Simulation summary

With r2SCAN+D3(BJ), we obtain for octafluoronaphthalene (C10F8) an electron effective mass of 6.96 mₑ.
With DFT (PBEsol), we obtain for brownmillerite Sr2In2O5 (Ima2, #46) (biaxially strained by -1.6% in the (100) plane) an electron effective mass of 0.30 mₑ.
Calculations on SrSiTaVO8 (P3, #143) with HSE06 hybrid DFT yield an electron effective mass of 3.90 mₑ.
With r2SCAN meta-GGA, we obtain for MgSiS3 (C2/c, #15) an electron effective mass of 0.43 mₑ.
Calculations on MnGe2O5 (P-1, #2) (fixed HgGe2O5 cell) with DFT (PBEsol) yield an electron effective mass of 0.27 mₑ.
With r2SCAN meta-GGA, we obtain for ZnAl4As4S (R3m) (-3.6% biaxial strain in the (0001) plane) an electron effective mass of 0.33 mₑ.
With DFT (PBEsol), we obtain for InGaAl3P5 (R3m, #160) (biaxially strained by +3.6% in the (0001) plane) an electron effective mass of 0.15 mₑ.
Calculations on Cs3AgH4 (Imm2, #44) with N12-SX (remark: doubtful) yield an electron effective mass of 0.83 mₑ.
With r2SCAN meta-GGA, we obtain for ScInAlN3 (P3m1, #156) (uniaxially strained by +2.4% along [0001]) an electron effective mass of 0.29 mₑ.
With GLLB-SC, we obtain for BaSiS3 (C2/m, #12) an electron effective mass of 0.77 mₑ.
With HSE06 hybrid DFT, we obtain for KMgBiF6 (P312, #149) (under 3 GPa) an electron effective mass of 1.30 mₑ.
With r2SCAN+D4, we obtain for C18H15NO2 (P21) (remark: doubtful: the cell isn't fully relaxed) an electron effective mass of 2.52 mₑ.
Calculations on Rb2Pt4SeS5 (Cm, #8) with DFT (PBEsol) yield an electron effective mass of 0.45 mₑ.
With SCAN, we obtain for Au2SiSe3 (Cmc2_1, #36) (fixed Ag2SiSe3 cell) an electron effective mass of 0.38 mₑ.
With r2SCAN meta-GGA, we obtain for BaCaAl4Se4Te4 (C222) an electron effective mass of 0.45 mₑ.
Calculations on Cs3RhF6 (R-3, #148) with r2SCAN meta-GGA (remark: doubtful) yield an electron effective mass of 2.22 mₑ.
Calculations on Ca4Bi2O (I4/mmm, #139) (under +1.2% shear between [001] and [100]) with vdW-DF-C09 yield an electron effective mass of 0.19 mₑ.
With DFT (PBEsol), we obtain for ScTaO4 (P2_1, #4) (under +3% shear between [100] and [010]) an electron effective mass of 1.96 mₑ.
Calculations on SiSSe (P2_1/c, #14) (+2% uniaxial deformation along [001], cell otherwise fixed) with rMS-RPBEl yield an electron effective mass of 0.81 mₑ.
With HSE06 hybrid DFT, we obtain for SbAlO3 (R3m, #160) an electron effective mass of 0.40 mₑ.
With MGGAC, we obtain for C2INO (P-1) an electron effective mass of 2.36 mₑ.
With r2SCAN meta-GGA, we obtain for LiCuSe (P6_3/mmc, #194) an electron effective mass of 0.12 mₑ.
With HSEsol, we obtain for C10H8Cl2CuI2N2 (P-1, #2) (uniaxially strained by +1.5% along [100]) (remark: doubtful) an electron effective mass of 2.90 mₑ.
With DFT (PBEsol), we obtain for Na2Sn2O5 (C2/m, #12) an electron effective mass of 0.30 mₑ.